Within optB88-vdW//rev-vdW-DF2, SiClCH3/Mo(110) (remark: the same calculation in rev-vdW-DF2 missed its lab check; some starts fell apart, so it may be short-lived) is found to have a formation energy (against CH4(g), SiH4(g), HCl(g) and H2(g)) of -1.78 eV.

N_O in amorphous In-Ga-Zn-O (In:Ga:Zn = 5:1:3) (O site with d(O–Zn) = 2.10 Å and d(O–In) = 2.10, 2.12, 2.33 Å in the defect-free cell, ε_F at CBM, μ = ½E(N2) and ½E(O2)) was studied in DFT-r2SCAN (remark: a learned potential made the glass; not checked against measurements, and a related check on crystals missed; a single hole may be bound too weakly; one site in one model), where its formation energy (charge 0) equals 4.96 eV.

atomic H adsorbed on Rh(111) precovered with 4.0 NH per nm² (1.01 nm² cell) was studied in RPBE//rev-vdW-DF2 (remark: the same calculation in rev-vdW-DF2 missed its lab check on clean surfaces), where its formation energy (against H2(g)) equals -0.31 eV and its change in adsorption energy from the clean surface (positive if weaker) equals 0.06 eV.

NH2 adsorbed on the (111) face of iridium with an existing adlayer of 3.1 acac/nm² (1.61 nm² cell, acac: acetylacetonate) was studied in RPBE//rev-vdW-DF2 (remark: the same calculation in rev-vdW-DF2 missed its lab check on clean surfaces; the layer rearranges into a lower form than its reference; the layer has a lower arrangement that the search missed; the search may have missed a lower arrangement of the layer), where its formation energy (against NH3(g) and H2(g)) equals 1.00 eV.

Within RPBE//rev-vdW-DF2, CH3CH2CH2C(ads) on TiN(100) with N/Ti termination (remark: the same calculation in rev-vdW-DF2 missed its lab check) is found to have a formation energy (against CH4(g) and H2(g)) of 5.32 eV.

chlorine interstitial defect in amorphous In-Ga-Zn oxide of metal composition In:Ga:Zn = 1:2:1 (site where it relaxes to chloride at q = -1, with Cl–Zn bonds of 2.27 and 2.67 Å, Fermi level at the CBM, referenced to ½Cl2) was studied in HISS (remark: a learned potential made the glass; not checked against measurements; one site in one model), where its formation energy (charge -1) equals -1.14 eV.

Within RPBE//rev-vdW-DF2, SiCl2N(C(CH3)(NCH(CH3)2))(CH(CH3)2) adsorbed on Co/Si-terminated CoSi(100) (remark: the same calculation in rev-vdW-DF2 missed its lab check) is found to have a formation energy (against CH4(g), NH3(g), SiH4(g), HCl(g) and H2(g)) of 6.78 eV.

A neutral C-site vacancy in WC (P-6m2) (rich limits from the elemental reference phases or the onset of spontaneous vacancy formation, neglecting secondary compound phases) was studied in PBEsol on r2SCAN geometries (remark: not checked against measurements), where its formation energy (W-rich) equals 2.16 eV and its formation energy (C-rich) equals 2.66 eV.

Within DD-PBE0, fluorine interstitial defect in amorphous In-Ga-Zn oxide of metal composition In:Ga:Zn = 2:3:1 (site where it relaxes to a fluoride ion in the -1 charge state, d(F–Ga) = 1.90 Å, d(F–In) = 2.32, 2.39 Å, E_F = E_C, μ_F = ½E(F2)) (remark: a learned potential made the glass; not checked against measurements; one site in one model) is found to have a formation energy (charge -1) of -3.18 eV.

Within RPBE//rev-vdW-DF2, SiHCH3/Ru(0001) (remark: the same calculation in rev-vdW-DF2 missed its lab check; a bond is so stretched that an adsorbate may be little more than its pieces) is found to have a formation energy (against CH4(g), SiH4(g) and H2(g)) of -1.36 eV.

a +2 charged peroxide defect (self-trapped holes) in amorphous InGaZnO4 with a low density of 5.24 g cm⁻³ (on atoms within a few Å of an O site at the top of the valence band, originally bonded to Ga at 1.88 Å, Zn at 1.94 Å, In at 2.01 Å, Fermi level at the conduction band minimum, against the perfect film) was studied in DD-PBE0 (remark: a learned potential made the glass; not checked against measurements, and a related check on crystals missed; one site in one model), where its formation energy (charge +2) equals 4.77 eV.

CH2CNCH(ads) on IrAl(110) with Al/Ir termination was studied in rev-vdW-DF2 (remark: this method missed its lab check), where its formation energy (against CH4(g), NH3(g) and H2(g)) equals 4.13 eV.